Calculated properties

tetragonal Pb₂TiNbO₆ (#123); MACE-MPA-0 (machine-learned potential) (remark: without LO-TO splitting); maximum zone-center phonon frequency (no LO-TO splitting): 455 cm-1
monoclinic Pb₃Si₄C₅Ge₂ (#8), in the Sn₃Si₄C₅Ge₂ lattice; PBEsol; theoretical bandgap energy: 0.00 eV
Ga₂SeS, freestanding sheet, under an in-plane biaxial strain of +4.5%; PBEsol (remark: without LO-TO splitting); maximum zone-center phonon frequency (no LO-TO splitting): 315 cm-1
tetragonal PbCaTi₂O₆ (#123); PET-MAD-S 1.6 (machine-learned potential); average volume per atom: 11.8 A^3/atom
tetragonal In₂AlP₂As (#119); LDA; second-order elastic constant C13: 56.38 GPa; second-order elastic constant C33: 100.9 GPa; second-order elastic constant C44: 45.54 GPa; ν_H: 0.290; empirical Vickers hardness estimate: 5.345 GPa; longitudinal sound velocity v_l (polycrystalline): 5.126 km/s
h-tungsten trioxide (#191); r2SCAN; theoretical direct band gap: 1.729 eV; vs experiment: WO3 (P21/c): smallest direct gap = 3.5 eV (direct optical gap, photoelectrochemical)
β-germanium nitride, initial structure: P63/m; PBE+D3(BJ); enthalpy of formation: -0.11 eV atom⁻¹; vs experiment: Ge3N4 (phase not stated): formation enthalpy = -61.9 kJ/mol, or -0.0917 eV/atom (298 K)
Mo2SeTe3 (P3m1); HSE06; theoretical direct band gap: 1.316 eV
orthorhombic FeCo₃ (#65), uniaxial [001] strain of +1.5%; PBEsol; electronic density of states near the Fermi level (within about 0.2 eV): 1.065 states/eV per atom; average Fermi velocity: 2.929 10⁵ m/s; spin polarization near E_F: -59.28 %; largest local magnetic moment (spin contribution): 2.456 μ_B; energy relative to the unstrained structure: 1.762 meV per atom; uniaxial tensile stress (negative in compression): 3.693 GPa
zirconium diselenide, freestanding sheet, in the SnSe₂ lattice; r2SCAN; theoretical direct band gap: 1.490 eV
Si3Ge5 (Pmm2), +1.5% biaxial strain in the (100) plane; PBEsol (remark: without LO-TO splitting); maximum zone-center phonon frequency (no LO-TO splitting): 442 cm-1
tetragonal SrAl₂HfO₆ (#123); PBE0@PBE; theoretical bandgap energy: 4.66 eV